According to r2SCAN meta-GGA, NbMo3S7Se in P3m1 (under an applied pressure of 8 GPa) has a density of states within about 0.4 eV of the Fermi energy of 0.187 states/eV per atom.
According to WC, Sn5Se6Te4 in P3m1 has a density of states within about 0.4 eV of the Fermi energy of 0.396 states/eV per atom.
According to AM05, NbAl12 in Im-3 has a density of states within about 0.4 eV of the Fermi energy of 0.465 states/eV per atom.
At the DFT (PBE) level, TaNb3P4 in Pmm2 shows a density of states within about 0.4 eV of the Fermi energy of 0.546 states/eV per atom.